DFT results

| crystal | space group | theory | result |
|---|---|---|---|
| CaAuP | P6₃/mmc, no. 194 | DFT (r2SCAN) | signed spin polarisation of the current (majority +, minority −) 0.00 %; lowest plasma frequency ω_p along any direction 0.49 eV; maximum plasma frequency over all directions 1.47 eV; ρλ product 210.6 10⁻¹⁶ Ω m²; ρ_0λ along the optimal transport axis 160.5 10⁻¹⁶ Ω m²; product of bulk resistivity and mean free path along the least favourable axis 560.9 10⁻¹⁶ Ω m² |
| AuBi2 | I4/mmm | r2SCAN+rVV10 | signed spin polarisation of the current (majority +, minority −) 0.00 %; rms group velocity of electrons at the Fermi energy 10.17 10⁵ m/s; lowest plasma frequency ω_p along any direction 6.65 eV; ρλ product 9.2 10⁻¹⁶ Ω m²; ρ_0λ along the optimal transport axis 8.4 10⁻¹⁶ Ω m²; product of bulk resistivity and mean free path along the least favourable axis 11.4 10⁻¹⁶ Ω m² |
| AuSi | Cmcm, no. 63 | DFT (r2SCAN) | signed spin polarisation of the current (majority +, minority −) 0.00 %; lowest plasma frequency ω_p along any direction 0.86 eV; maximum plasma frequency over all directions 1.48 eV; ρλ product 184.5 10⁻¹⁶ Ω m²; ρ_0λ along the optimal transport axis 136.5 10⁻¹⁶ Ω m²; product of bulk resistivity and mean free path along the least favourable axis 347.2 10⁻¹⁶ Ω m² |
| Hf3B4 | Immm | DFT (r2SCAN) | signed spin polarisation of the current (majority +, minority −) 0.00 %; lowest plasma frequency ω_p along any direction 3.31 eV; maximum plasma frequency over all directions 5.65 eV; ρλ product 16.3 10⁻¹⁶ Ω m²; ρ_0λ along the optimal transport axis 9.8 10⁻¹⁶ Ω m²; product of bulk resistivity and mean free path along the least favourable axis 26.6 10⁻¹⁶ Ω m² |